First-principles data

orthorhombic DyTcFe in Imma by DFT (r2SCAN) => bulk modulus B_0 130 GPa
tetragonal Sc5Cu2 in I4/mmm by DFT (r2SCAN) => V/N 20.6 Å^3/atom
ZrCuSiAs-type LaZnAsO in P4/nmm by DFT (r2SCAN) => V/N 19.0 Å^3/atom
rhombohedral Ag6MgF12 in R-3, neutral Ag vacancy defect by r²SCAN+rVV10 => total magnetic moment change ΔM upon vacancy formation 1 μ_B
monoclinic Mg4Mn5Te3O18 in C2/c by r²SCAN+U => computed band gap 1.69 eV
Heusler Co2MnGa in Fm-3m by DFT (r2SCAN) => crystal density 8.81 g/cc, decomposition energy (negative if stable) 2 meV/atom, cohesive energy per atom 4.09 eV per atom, density of states at the Fermi level 0.59 per eV per atom
orthorhombic Mg2SnGeN4 in Pmn21, F interstitial by r²SCAN, against HSE06's band edges => donor CTL below the CB minimum 1.93 eV, acceptor ionization energy 0.80 eV, ionisation energy of the defect's deepest level with respect to the closer band edge 0.80 eV
monoclinic NaTlBaO3 in Cc by DFT (r2SCAN) => formation energy per atom -1.73 eV per atom
B-Ta2O5, F dopant on an O site by the study of a defect in DD-RSH-CAM (with r²SCAN's lattice and size correction) => E_C − E_D (DD-RSH-CAM) 0.70 eV, DD-RSH-CAM depth of the defect's deepest level from the nearer band edge 0.70 eV
corundum-type Mg4Ta2O9 in P-3c1 by DFT (r2SCAN) => crystal density 6.22 g/cc, decomposition energy (negative if stable) -24 meV/atom, cohesive energy per atom 6.31 eV per atom
Lu2Sn2O7 in Fd-3m, neutral O vacancy, O-rich by r²SCANh => formation energy 3.95 eV
cubic Cu7Si in Fm-3m by DFT (r2SCAN) => net spin moment 0.00 μB/atom
Sr2GeO4 in P21/c by DFT (r2SCAN) => bulk modulus B_0 88 GPa
orthorhombic BaCaPb in Pnma by DFT (r2SCAN) => bulk modulus B_0 28 GPa
Ho5ZnIn4 in P4/mmm by DFT (r2SCAN) => formation energy per atom -0.56 eV per atom
orthorhombic NaInSn2 in P212121, neutral In vacancy defect by DFT (r2SCAN) => total magnetic moment change ΔM upon vacancy formation 0.30 μ_B
orthorhombic Y2BeO4 in Pnma by hybrid DFT (HSE06) => computed min. direct gap 5.80 eV, computed band gap including spin-orbit coupling 5.80 eV, crystal density 4.59 g/cc, decomposition energy (negative if stable) 27 meV/atom
tetragonal Ag2InGaTe4 in I-4 by the study of doping limits (r²SCAN, against HSE06's band edges) => n-type Fermi-level limit below E_C 0.13 eV, p-type dopability limit above the valence band edge -0.15 eV
permingeatite (Cu3SbSe4) by r²SCAN+rVV10 => crystal density 5.85 g/cc, decomposition energy (negative if stable) 2 meV/atom, cohesive energy per atom 3.47 eV per atom, density of states at the Fermi level 0.23 per eV per atom; vs expt.: density = 6 g/cm³ (298 K, pycnometric)
stannite Cu2ZnGeS4 in I-42m by r²SCAN+rVV10 => E_surf of the energetically most favourable (001) termination 0.648 J/m^2
CaAcIn in P63/mmc, (11-23) surface by DFT (r2SCAN) => surface energy σ 0.87 J/m^2
rhombohedral Sb8Te9 in R-3m by r²SCAN+rVV10 => net spin moment 0.00 μB/atom
orthorhombic Ag5Sb in Cmmm by r²SCAN+rVV10 => bulk modulus B_0 99 GPa
trigonal MnFe2Co3 in P-3m1 by DFT (r2SCAN) => maximum local moment m_max 3.26 μ_B, magnetisation μ_0M 2.36 T, absolute value of the spin polarization at E_F 78 %, energy by which FM order is favored over the best competing order 210 meV per magnetic atom
orthorhombic TmGaS3(010) in Ama2 by r²SCAN+rVV10 (remark: 4f levels left out) => VBM depth below vacuum 7.10 eV
ZnSnBi2 in I-42d, (112) surface by DFT (r2SCAN) => surface energy σ 0.45 J/m^2
cubic Cu64S in Fm-3m, spin polarisation off by DFT (r2SCAN) => formation energy per atom 0.04 eV per atom
hexagonal LuYO3(10-11) in P63/mmc by DFT (r2SCAN) => surface energy σ 1.42 J/m^2
monoclinic CsNi2As2(001) in C2/m, spin polarisation off by r²SCAN+rVV10 => work function φ 1.32 eV
LiCrTiO4 in Imma, (110) surface by the study of adsorption in HSE06+D4 (starting from r²SCAN's structures) => adsorption energy of hydrogen from HSE06 with the D4 dispersion correction -0.42 eV
trigonal ordered Mg0.2Zn0.8Te in P3m1, Sb dopant on a Te site by the study of a defect (r²SCAN+rVV10, against HSE06's band edges, with one trapped carrier's self-interaction removed) => mid-gap defect formation energy in the most favourable chemical-potential limit 0.10 eV
orthorhombic Bi2ZrO5 in Pnma, Fe interstitial by r²SCAN, against HSE06's band edges => donor CTL below the CB minimum 0.03 eV, ionisation energy of the defect's deepest level with respect to the closer band edge 0.58 eV